Simulation summary

pyrochlore Y2Ge2O7 in Fd-3m, -1.2% uniaxial strain along [111] by DFT-r2SCAN → a-axis lattice constant 9.907 Å, theoretical density 5.944 g/cm³, mean nearest-neighbour (NN) spacing 1.969 Å, shortest Ge nearest-neighbour distance 1.893 Å, longest center-to-vertex distance in the Ge coordination polyhedron 1.917 Å, strain averaged over the two transverse directions 0.324 %
InAlO3 in Pm-3m, at 9 GPa by DFT-PBE → a-axis lattice constant 3.656 Å, theoretical density 6.448 g/cm³, mean nearest-neighbour (NN) spacing 1.980 Å, shortest In nearest-neighbour distance 2.585 Å, longest center-to-vertex distance in the In coordination polyhedron 2.585 Å, change in cell volume -4.449 %